First-principles data

According to HSE06 hybrid DFT, tetragonal Tl₂MnPdF₆ in P4/mmm, no. 123 has a computed energy band gap of 2.75 eV. At the HSEsol level, Fr2HfCl6 in P-31m shows a computed energy band gap of 5.57 eV.